| formula | method | valence band step from the substrate to the film [eV] | conduction band step from the substrate to the film [eV] |
|---|---|---|---|
| Fm-3m NaCl(100) on Fm-3m CeO2(110), fit 2 | r2SCAN+rVV10 with HSE06 band edges | -1.09 | 2.12 |
| rhombohedral Al2O3(0001)/CaMg2Bi2(0001) | r2SCAN+rVV10 with HSE06 band edges | -5.27 | 2.36 |
| Si(110)/TaON(100) | r2SCAN+rVV10 with HSE06 band edges | 2.26 | 0.301 |
| SrHBr(001)/WS2(0001) | r2SCAN+rVV10 with HSE06 band edges | -1.47 | 1.80 |
| I41/amd ScVO4(101) on P-4m2 AlGaAs2(112) [zincblende (110)] | r2SCAN+rVV10 with HSE06 band edges | -3.21 | -0.819 |
| YVO4(110)/Cu2CdSiS4(110) | r2SCAN+rVV10 with HSE06 band edges | -3.23 | -1.13 |
| K2PdCl6(110)/RbGeI3(110) | r2SCAN+rVV10 with HSE06 band edges | -2.63 | -0.855 |
| F-43m CdTe(110) on P2/c ZnWO4(111) | r2SCAN+rVV10 with HSE06 band edges | 2.69 | -0.371 |
| BeSiN2(010)/ZnO(10-10) | r2SCAN+rVV10 with HSE06 band edges | -0.209 | 3.77 |
| PbClF(001)/MoSe2(0001) | r2SCAN+rVV10 with HSE06 band edges | -2.76 | 0.123 |
| AlGaAs2(001) [zincblende (100)]/RuP2(101) | r2SCAN+rVV10 with HSE06 band edges | -0.381 | 0.323 |
| SrMg2Sb2(0001)/Ge(111) | r2SCAN+rVV10 with HSE06 band edges | -0.222 | 0.402 |
| NaCl(100)/SrF2(110) | r2SCAN+rVV10 with HSE06 band edges | 2.62 | 0.239 |
| AlF3(10-14)/BeS(110) | r2SCAN+rVV10 with HSE06 band edges | -5.10 | 1.57 |
| Na2O(110)/CuGaS2(110) | r2SCAN+rVV10 with HSE06 band edges | -1.90 | -0.489 |
| Ca3VN3(100)/tetragonal HfO2(001) | r2SCAN+rVV10 with HSE06 band edges | 4.34 | -0.0582 |
| P4/nmm ThOSe(001) on F-43m GaAs(100) | r2SCAN+rVV10 with HSE06 band edges | -1.39 | -1.38 |
| LiOH(001)/CaMg2Bi2(0001) | r2SCAN+rVV10 with HSE06 band edges | -5.66 | -0.0449 |
| CuGaTe2(103)/Si(100) | r2SCAN+rVV10 with HSE06 band edges | 0.369 | 0.453 |
| c-BN(110)/BaO2(001) | r2SCAN+rVV10 with HSE06 band edges | -1.65 | 0.286 |
| BeTe(111)B/PbTi3O7(001) | r2SCAN+rVV10 with HSE06 band edges | 2.50 | 1.60 |
| La2Si2O7(001)/CaS(100) | r2SCAN+rVV10 with HSE06 band edges | -1.77 | 1.78 |
| ScF3(110)/BaSnO3(100), coincidence cell 3 | r2SCAN+rVV10 with HSE06 band edges | -3.17 | 3.04 |
| RbYS2(0001)/Zn3Mo2O9(001) | r2SCAN+rVV10 with HSE06 band edges | 3.59 | 2.41 |